{"formula": "WS2", "sg": "P6_3/mmc, No. 194", "case": "-1.2% (0001) biaxial strain", "xc": "PBE+D3(BJ)", "strain energy [meV per atom]": 5.128, "average of the two in-plane principal stresses (tension taken as positive) [GPa]": -3.815}
{"formula": "Ba2ZrTiO6", "sg": "Amm2", "case": "+3% biaxial strain in the (001) plane", "xc": "rigid-ion Morse (force field)", "remark": "doubtful", "strain energy [meV per atom]": 24.28, "average of the two in-plane principal stresses (tension taken as positive) [GPa]": 8.963}
{"formula": "MgSiO3", "sg": "R32, No. 155", "case": "-2.4% uniaxial deformation along [1-100]", "xc": "rigid-ion Morse (force field)", "strain energy [meV per atom]": 4.215, "uniaxial normal stress (compression negative) [GPa]": -6.305}
{"formula": "Cd2AsCl", "sg": "P3m1, No. 156", "case": "-3.6% (0001) biaxial strain", "xc": "GGA-PBE", "strain energy [meV per atom]": 22.14, "average of the two in-plane principal stresses (tension taken as positive) [GPa]": -3.119}